HSE06 on r²SCAN geometries run on reduced-density amorphous InGaZnO4 (ρ = 4.75 g cm⁻³), Zn atom (neighbours O at 1.90, 1.91 and 1.97 Å; H at 1.78 Å; nearest metal Zn at 2.78 Å; 1.78 Å from the defect) at an O vacancy holding one H (charge +1; as H on metal; the missing O was bonded to 1 In and 3 Zn; nearest metals Zn at 1.9 Å, In at 1.9 Å, Zn at 2.0 Å, Zn at 3.1 Å and Zn at 3.2 Å) (remark: such values missed their lab check; a learned potential made the glass) finished: electric quadrupole interaction constant C_Q(⁶⁷Zn) = 25.9 MHz, ηQ = 0.49